First-principles data

According to r²SCAN, niobium digermanide (space group I4/mmm, no. 139) has an ε_2 at 3 eV excluding the intraband (Drude) term of 25 and an ε_2 at 5 eV excluding the intraband (Drude) term of 11. At the r2SCAN+rVV10 level, KBi4S6 (space group Cmcm, no. 63) shows a K 3p orbital occupancy per atom of 6.0, an occupied K 3p band centre relative to E_F of -14.34 eV, a Bi 6s orbital occupancy per atom of 1.9, an occupied Bi 6s band centre relative to E_F of -11.41 eV, a Bi 6p orbital occupancy per atom of 2.3 and a S 3p orbital occupancy per atom of 4.7. At the HSE06 level, AgScGeS3 (space group Pnma, no. 62) shows a theoretical E_g of 1.69 eV. According to r2SCAN+U+rVV10 shifted to the HSE06 gap, Cs2MnAuBr6 (space group I4/mmm, no. 139) has an ordinary refractive index at 589 nm of 1.53 and a refractive index along the c axis at 589 nm of 1.91. According to r2SCAN+rVV10, C30H25BBr3N6Tl (space group R3, no. 146) has an atomic volume of 11.1 Å³/atom. At the r²SCAN level, the Mössbauer signal from 99Ru nuclei in ScRuIrAl (space group F-43m, no. 216) shows a Ru isomer shift δ (vs. Ru metal) of -0.42 mm/s and a quadrupole coupling eQV_zz at the Ru site of 0.00 mm/s. At the r2SCAN+rVV10 level, BaAgAs (space group P-6m2, no. 187) shows a d_NN(Ag–As) of 2.65 Å, a d_NN(Ba–As) of 3.46 Å and a d_NN(Ba–Ag) of 3.47 Å. At the r2SCAN+U level, Cs2AcPu3O12 (space group C2/m, no. 12) shows an EFG V_zz (Cs) of 7.52 ×10²¹ V/m², a quadrupole asymmetry parameter for cesium of 0.63, an absolute value of eQV_zz/h at the cesium nucleus of 0.624 MHz, a maximum cesium nuclear quadrupole resonance (NQR) frequency of 0.128 MHz, an EFG V_zz (Ac) of -24.6 ×10²¹ V/m² and a quadrupole asymmetry parameter for actinium of 0.76. According to r²SCAN, La3Mg3Ru2 (space group C2/m, no. 12) has an atomic volume of 25.8 Å³/atom. According to r2SCAN+rVV10, Cs8P2S (space group Immm, no. 71) has an effective electron mass in the c direction of 0.36 mₑ, an electron effective mass along a of 0.44 mₑ and an electron mass parallel to the b-axis of 0.46 mₑ. At the HSE06 level, RbKMnCl4 (space group P2_1/m, no. 11) shows a theoretical min. direct gap of 5.31 eV. At the r2SCAN+U shifted to the HSE06 gap level, Li4Ni3Mn(PO4)4 (space group Pm, no. 6) shows an E_onset (direct absorption, α = 1/μm) of 4.29 eV, a theoretical absorption onset energy minus bandgap of 0.03 eV, an E_onset (direct absorption, α = 10/μm) of 5.78 eV, an α at 589 nm (direct transitions only) of 0.00 per μm and a theoretical maximum power conversion efficiency of a 0.5 μm thick solar cell from direct absorption of 0.0 %. According to r²SCAN, Zr2Mo2C3 (space group C2/m, no. 12) (remark: metallic, and in good metals electrons carry most of the heat) has a carrier thermal conductivity at room temperature according to the Wiedemann–Franz law of 23 W/mK, a Pugh's ductility index (B/G) of 1.88, a v_l of 7.07 km/s, a v_t of 3.94 km/s, an average speed of sound of 4.39 km/s, a Debye temperature θ_D of 554 K and a lower limit of lattice thermal conductivity of 1.5 W/mK. According to r2SCAN+rVV10, BSe (space group Fmm2) (remark: elastically unstable) has a density of 4.52 g/cm3. According to r2SCAN shifted to the HSE06 gap, AgCu2TeO6 (space group C2/c, no. 15) has a refractive index along the b axis at 589 nm of 2.02, a refractive index n for 589 nm light polarised almost normal to the a–b plane of 2.77 and a refractive index n at 3° from [100] (λ = 589 nm) of 5.30. According to r²SCAN, Y7Mg2Co2 (space group Imm2, no. 44) (remark: With all its spins parallel, the crystal lies 33 meV per spin above this order in r2SCAN, which is far more than in the model. So its spins don't follow the model, and none of these values can be relied on) has an average local spin moment of cobalt inside atom-centered spheres of 1.15 μB.